compound  space group  system  functional  remark  result
MnAgZn  P4/nmm  neutral Zn vacancy, 24-atom cell  HISS  -  density of states N(E) averaged over approximately E_F ± 0.4 eV 0.275 states/eV per atom; spin polarization P close to the Fermi level -23.95 %; total spin moment per cell 30.23 μ_B; largest on-site spin moment 3.917 μ_B
hexagonal Bi2 Ga1 Ti3 Zr3  P6̄2m, hexagonal  -  TM  -  density of states N(E) averaged over approximately E_F ± 0.4 eV 0.546 states/eV per atom
monoclinic Cs2 Pb1 Sn2 Te4  C2/m, monoclinic  neutral point defect Sn_Te (5-fold site), 27 atoms per supercell, pure elements as reference  GGA-PBEsol  -  defect formation enthalpy ΔH_f 2.17 eV
rhombohedral Cu1 Hf1 N1 S1  R3̄m, rhombohedral  point defect O_S, 1/8 substitution  optB86b-vdW  -  calculated largest gap near E_F 0.768 eV; calculated occupied-unoccupied gap 0.768 eV
Mg3Pd  -  (11-20) film, about 12 Å thick, with Au for the outermost Mg  HISS  doubtful  density of states N(E) averaged over approximately E_F ± 0.2 eV 0.302 states/eV per atom
monoclinic Cd1 Mg1 Se1 Te1  Cc, monoclinic  -  GGA-PBEsol  -  lowest optical-branch frequency at the BZ center (negative for an imaginary mode) 43.85 cm^-1
trigonal Nb3 Sn2 V4  P3̄m1, trigonal  -  GGA-PBEsol  without LO-TO splitting  ω_max(Γ) 281 cm^-1
NiAs-type CoS  P6₃/mmc, hexagonal  (101̄0)-oriented surface, 8.6 Å slab  GGA-PBEsol  -  density of states N(E) averaged over approximately E_F ± 0.2 eV 0.908 states/eV per atom